Simulation summary

[r²SCAN molecular dynamics] rearranged form of fluorinated monoclinic HfO2(-111), with F, then modified (O replaced by 2 F: 4.6 per nm²), recoil ejection of HfF4 from the surface, HfF4 kicked as a unit along the outward surface normal, shared ligands included, bound by 2 Hf-F and 2 F-Hf bonds, Hf 1.26 Å below the topmost atom, 1.31 nm² supercell, T = 0 K, one 4.253 eV recoil trajectory (remark: may be off, as the trajectory didn't conserve energy well): outward z-displacement of HfF4 at time 467.03 fs = 3.51 Å, outward z-displacement of HfF4 at time 578.03 fs = 4.01 Å, outward z-displacement of HfF4 at time 695.02 fs = 4.51 Å